Computed values

ferroelectric LiNbO3 in R3c
functional: DFT (r2SCAN)
pressure coefficient of the highest-frequency mode: 3.0 cm-1/GPa
−d ln ω_max/d ln V: 0.39
minimum mode Grüneisen parameter for frequencies at or above 50 cm-1: 0.12
modulus of volume elasticity: 116 GPa
measured: bulk modulus = 117.38 GPa (trigonal, single crystal, 298 K, Hill average of single-crystal constants, adiabatic, ultrasonic pulse)

Ba2Y2O5 in C2/m, monoclinic
functional: DFT (r2SCAN)
pressure coefficient of the highest-frequency mode: 6.1 cm-1/GPa
−d ln ω_max/d ln V: 1.26
minimum mode Grüneisen parameter for frequencies at or above 50 cm-1: 0.45
modulus of volume elasticity: 106 GPa

Co3InSnS2 in R-3m
functional: DFT (r2SCAN)
pressure coefficient of the highest-frequency mode: 3.5 cm-1/GPa
−d ln ω_max/d ln V: 0.92
minimum mode Grüneisen parameter for frequencies at or above 50 cm-1: 0.74
modulus of volume elasticity: 112 GPa

L12 TiRh3
functional: DFT (r2SCAN)
pressure coefficient of the highest-frequency mode: 2.4 cm-1/GPa
−d ln ω_max/d ln V: 2.80
minimum mode Grüneisen parameter for frequencies at or above 50 cm-1: 2.2
modulus of volume elasticity: 252 GPa

La6Mg22Al in Fm-3m, cubic
functional: DFT (r2SCAN)
pressure coefficient of the highest-frequency mode: 10.3 cm-1/GPa
−d ln ω_max/d ln V: 1.32
minimum mode Grüneisen parameter for frequencies at or above 50 cm-1: 0.3
modulus of volume elasticity: 39 GPa

B20 chromium monosilicide
functional: DFT (r2SCAN)
pressure coefficient of the highest-frequency mode: 4.5 cm-1/GPa
−d ln ω_max/d ln V: 1.57
minimum mode Grüneisen parameter for frequencies at or above 50 cm-1: 0.66
modulus of volume elasticity: 158 GPa

post-perovskite CaPtO3
functional: DFT (r2SCAN)
pressure coefficient of the highest-frequency mode: 6.1 cm-1/GPa
−d ln ω_max/d ln V: 1.52
minimum mode Grüneisen parameter for frequencies at or above 50 cm-1: 0.73
modulus of volume elasticity: 168 GPa

Ba2ZnO3 in C2/c, monoclinic
functional: DFT (r2SCAN)
pressure coefficient of the highest-frequency mode: 9.3 cm-1/GPa
−d ln ω_max/d ln V: 1.25
minimum mode Grüneisen parameter for frequencies at or above 50 cm-1: 0.72
modulus of volume elasticity: 81 GPa